Simulation summary

rhombohedral BaTiO3, uniaxial strain ε = +1.6% along [0001]
functional: GGA-PBE
remark: doubtful
orientationally averaged effective hole mass (harmonic average): 2.057 m0

ordered Sn0.2Si0.8 [No. 8], (010) plane strained biaxially by +1%, remaining dimensions unchanged
functional: GLLB-SC
orientationally averaged effective hole mass (harmonic average): 0.201 m0